{"compound": "Sn2WCrS8", "system": "sheet", "method": "r2SCAN", "remark": "doubtful", "electron work function [eV]": 3.88}
{"compound": "VTe2", "system": "nanosheet", "method": "PBE", "electron work function [eV]": 4.47}
{"compound": "ZnSiS3", "system": "nanosheet, fixed CdSiS3 cell", "method": "HSE06", "remark": "doubtful: this k-mesh is coarse for a metal", "electron work function [eV]": 5.31}
{"compound": "AuGaSSe", "system": "sheet", "method": "PBEsol+D3(BJ)", "remark": "doubtful", "electron work function [eV]": 5.15}
{"compound": "VMoSeTe3", "system": "nanosheet", "method": "LDA", "remark": "doubtful", "electron work function [eV]": 5.26}
{"compound": "TaWSe4", "system": "nanosheet", "method": "LDA", "electron work function [eV]": 5.57}
{"compound": "PbGeS2Se2", "system": "nanosheet, in-plane ε_xx = ε_yy = +0.8%", "method": "LDA", "electron work function [eV]": 6.18}
{"compound": "TaSe2", "system": "sheet", "method": "LDA", "electron work function [eV]": 5.65}
{"compound": "HfTiSe2Te2", "system": "nanosheet", "method": "HSEsol", "remark": "doubtful: this k-mesh is coarse for a metal", "electron work function [eV]": 4.79}
{"compound": "Hf2ZrTaSe8", "system": "nanosheet, uniaxially strained in-plane by +1%, normal to a shortest lattice vector, remaining dimensions unchanged", "method": "PBEsol", "electron work function [eV]": 5.06}
{"compound": "SnWS2Se2", "system": "nanosheet", "method": "LDA", "electron work function [eV]": 5.54}
{"compound": "MoReSe4", "system": "nanosheet", "method": "LDA", "electron work function [eV]": 4.52}
{"compound": "TiSe2", "system": "nanosheet, in-plane ε_xx = ε_yy = -0.5%", "method": "r2SCAN", "remark": "doubtful", "electron work function [eV]": 5.41}
{"compound": "TiVSe2Te2", "system": "sheet, +2% biaxial strain in its plane", "method": "PBE", "remark": "doubtful", "electron work function [eV]": 4.79}
{"compound": "Mo3Nb2VS12", "system": "nanosheet, in-plane ε_xx = ε_yy = +1.5%", "method": "PBEsol", "electron work function [eV]": 6.08}
{"compound": "HfSnSe2S2", "system": "sheet", "method": "PBEsol", "remark": "doubtful", "electron work function [eV]": 6.05}